Calculated properties

r²SCAN predicts that tetragonal In6YCa [P4/mmm] has a TDDFT reflectance at 58.4 nm of 0.50 %, a TDDFT reflectance at 30.4 nm of 0.54 %, a 1/α at 58.4 nm (TDDFT) of 33.8 nm and a 1/α at 30.4 nm (TDDFT) of 18.5 nm.